DFT results

1. Ta2Au2In (I4/mmm): PET-OMAD-S (machine-learned potential) volume 18.2 Å³ per atom